First-principles data

According to r2SCAN+U, 2H-CuScO2 (P6_3/mmc) (temperature: 300) has an average lattice thermal conductivity of the isotopically pure crystal at room temperature (BTE, r2SCAN+U) of 27.45 W m-1 K-1, a four-phonon contribution to the total scattering rate of heat-carrying phonons at room temperature (BTE, r2SCAN+U) of 12.7 % and a phonon mean free path at 50% cumulative lattice thermal conductivity at room temperature (BTE, r2SCAN+U) of 86.9 nm.
At the r2SCAN+U level, HfW24O50 (P3) (temperature: 300, grain: 50) shows an average lattice thermal conductivity of the isotopically pure crystal at room temperature (BTE, r2SCAN+U) of 15.86 W m-1 K-1, a four-phonon contribution to the total scattering rate of heat-carrying phonons at room temperature (BTE, r2SCAN+U) of 1.4 % and a phonon mean free path at 50% cumulative lattice thermal conductivity at room temperature (BTE, r2SCAN+U) of 282.9 nm.
According to r2SCAN+U, Cu3TiTa3O11 (C2) (temperature: 300) has an average lattice thermal conductivity of the isotopically pure crystal at room temperature (BTE, r2SCAN+U) of 1.89 W m-1 K-1, a four-phonon contribution to the total scattering rate of heat-carrying phonons at room temperature (BTE, r2SCAN+U) of 12.2 % and a phonon mean free path at 50% cumulative lattice thermal conductivity at room temperature (BTE, r2SCAN+U) of 10.3 nm.
According to r2SCAN+U, MgNiTiO(PO4)2 (Pnma) (remark: without scattering by spins) has an average lattice thermal conductivity of the isotopically pure crystal at room temperature (BTE, r2SCAN+U) of 2.11 W m-1 K-1.